First-principles data

1. Nb₅Se₂S₂ (space group C2/m, #12), (001) face, film thickness 20.8 Å: WC density of states within about 0.2 eV of the Fermi energy 0.567 states/eV per atom